Computed values

- amorphous In-Ga-Zn-O (In:Ga:Zn = 1:2:1), O atom (neighbours Ga at 1.83 Å (which has 5 O), Ga at 1.89 Å (5 O), Zn at 1.98 Å (4 O); 2.36 Å from the defect) at an O vacancy with one H 2.3 Å away (charge -1; as H on metal; the missing O was bonded to 1 In, 2 Ga and 1 Zn; the metals nearest to the vacant site are Ga at 1.6 Å, In at 1.7 Å, Ga at 2.5 Å, Zn at 2.6 Å and In at 3.7 Å): r2SCAN meta-GGA (remark: such values missed their lab check; a learned potential made the glass; metals trap two of the electrons, and in HSE06 such forms are almost never as stable as charge +1) quadrupole coupling C_Q of ¹⁷O 4.54 MHz, field-gradient asymmetry η 0.37
- AlN(0001), with three F for every four top Al atoms, C atom (bonded to H and 2 C) of intact adsorbed acetylacetone (enol), coverage 1.00 per nm²: HSE06 ΔSCF on r2SCAN+rVV10 geometries (remark: not checked against measurements; the slab has an unscreened polarization field; a bond of the surface opens) core-level C 1s binding-energy shift (relative to C bonded to H and 2 C in gaseous Hacac) 0.77 eV
- lone Co adatom on the Ru-alloyed Cu(111) surface, with Ru in 25% of top-layer sites: DFT (PBEsol) (remark: not checked against measurements; the added element's arrangement is assumed) hopping diffusion barrier in the easiest direction 0.638 eV
- iridium (Fm3̄m), cleavage fracture on a (111) plane decorated with S_Ir substitutional defects, 3.91 S per nm² or 1 per 4 primitive cells of the plane, neutral cell, cut between atomic planes 2.22 Å apart: RPBE on rescaled r2SCAN geometries (remark: not checked against measurements) relaxed work of separation (both faces together) 2.71 J/m²
- MeOH adsorbed on hydroxylated α-Al2O3(1-102), with 4.1 terminal OH and 4.1 bridging OH per nm², coverage 0.82 per nm², intact: r2SCAN+rVV10 net Bader charge on the adsorbate -0.05 e, vacuum level shift on adsorption -0.35 eV
- monoclinic hafnia (P2₁/c), Al–Sc complex (AlHf–ScHf), charge -1, spin 1/2, about C1 symmetry, nucleus: Hf with 7 O at 2.03 to 2.29 Å, 2.12 Å from the atom with the most spin: HSE06 hybrid DFT (remark: this charge is never the stable one; the isotropic part lacks core polarization) principal ¹⁷⁷Hf hyperfine value (smallest in size) -22.0 MHz, principal ¹⁷⁷Hf hyperfine value (middle in size) -23.7 MHz, principal ¹⁷⁷Hf hyperfine value (largest in size) -24.7 MHz
- reaction Ni(tmeda)Cl* → Ni(tmeda)* + Cl* on Ni/Si-terminated NiSi(010) (axes b < a < c), tmeda: tetramethylethylenediamine: harmonic transition-state theory on rev-vdW-DF2 (remark: this method missed its lab check on barriers; only an estimate, as no saddle converged) log10 of the forward rate constant in s⁻¹ (200 °C) 10.2, log10 of the forward rate constant in s⁻¹ (300 °C) 10.6, log10 of the forward rate constant in s⁻¹ (400 °C) 10.9, log10 of the backward rate constant in s⁻¹ (300 °C, per site at unit coverages) 5.4
- the aqueous half-reaction [MoOF(OH)3(H2O)]⁻ + H⁺ + e⁻ ⇌ [MoF(OH)4(H2O)]⁻: PBE0-D3(BJ)/SMD//B3LYP-D4 with 12 explicit outer waters (remark: the method's mean absolute error on like measurements is 0.19 V) standard reduction potential vs SHE -0.35 V
- perovskite SrTiO3 with 1 Na for Sr and 1 Nb for Ti in 8 formula units, one quasi-random cell, stress-free, space group Cm, pseudocubic axes a ≤ b ≤ c, single domain at 0 K and fixed strain: DFT-LDA (remark: the same calculation in r2SCAN+rVV10 missed its lab check; a very soft mode makes the permittivity uncertain along one axis; the cell is polar, so this may be a frozen ferroelectric's response; omits the quantum motion that keeps real SrTiO3 non-polar) lowest principal static permittivity 114, middle principal static permittivity 170, highest principal static permittivity 253
- a free-standing (001) film of 6 cation layers cut from monoclinic (P21/c) HfO2, 2×1 cell, bare, doped with 2 In for Hf and 1 O vacancy per 53 Å² cell, dopants in the second cation layer: r2SCAN+rVV10 (remark: this method missed its lab check) segregation energy from the film's middle (negative if favorable) -0.131 eV per In
- adsorbate-free Pt(111), surface Pt atom (bonded to 9 Pt, and to Cl of the adsorbate; 0.1 Å above the adsorbate-free surface's top heavy atom) beside reacted ClF3 (split into ClF (on Pt) and 2 × F (on Pt)), coverage 0.94 per nm²: r2SCAN ΔSCF on r2SCAN+rVV10 geometries (remark: its lab check passed, but had no case like this; other products may be lower) core-level Pt 4f7/2 binding energy (from the Fermi level, calibrated to one measured line) 71.23 eV, core-level Pt 4f7/2 binding-energy shift (relative to the substrate's own line) 0.17 eV, initial-state part of the Pt 4f7/2 shift (relative to the substrate's own line) 0.09 eV, final-state (screening) part of the Pt 4f7/2 shift (relative to the substrate's own line) 0.08 eV
- free-standing (100) slab of polar orthorhombic (Pca21) ZrO₂ with 6 cation layers, polar axis c, with 1 × (3 O replaced by 2 N) on each face per 26 Å² cell: HSE06 on r2SCAN+rVV10 geometries (remark: this method missed its lab check; the k-mesh can miss a band edge) ionisation energy (from the bulk band edge, mean of both faces) 8.76 eV
- wurtzite beryllium oxide, B–Li complex (BBe–LiBe), in its lowest form at each charge: HSE06 hybrid DFT (remark: not checked against measurements) change in formation energy at a hydrostatic volume change of -1.5% (charge 0) 37 meV, change in formation energy at a hydrostatic volume change of +1.5% (charge 0) -39 meV, change in formation energy at -2% biaxial strain in the (001) plane (charge 0) 101 meV, change in formation energy at +2% biaxial strain in the (001) plane (charge 0) -129 meV, change in formation energy at -1% strain under uniaxial stress along [100] in the most favourable orientation (charge 0) 13 meV, change in formation energy at +1% strain under uniaxial stress along [100] in the most favourable orientation (charge 0) -37 meV
- 4H-silicon carbide, N–N complex (NC–NC), in its lowest form at each charge: r2SCAN meta-GGA (remark: not checked against measurements) relaxation volume (charge 0) -0.7 Å³, slope of the formation energy with tensile biaxial strain in the (001) plane (charge 0) -60 meV/%, slope of the formation energy with tensile strain under uniaxial stress along [100] (charge 0, minimum over orientations) -61 meV/%, slope of the formation energy with tensile strain under uniaxial stress along [100] (charge 0, maximum over orientations) 50 meV/%
- amorphous ternary oxide containing indium and zinc in a mole ratio of 1 to 1, O atom (bonded to 2 In and 1 Zn at 1.95 to 2.15 Å), defect-free, quenched sample 5: r2SCAN with semicore states (remark: such values missed their lab check; a learned potential made the glass) quadrupole coupling C_Q of ¹⁷O 2.92 MHz
- alpha-quartz silica, B–Na complex (B_Si–Naᵢ), charge -1, spin 1/2, about C1 symmetry, nucleus: O with 2 Si at 1.62 to 1.63 Å, 3.26 Å from the atom with the most spin: DD-PBE0 on HSE06 geometries (remark: this charge is never the stable one) isotropic ¹⁷O hyperfine coupling a -18.1 MHz, axial ¹⁷O hyperfine coupling b (A∥ = a + 2b) -2.76 MHz, quadrupole coupling eQVzz/h of ¹⁷O -5.70 MHz, net spin on the atom (in its Voronoi cell) 0.036 electrons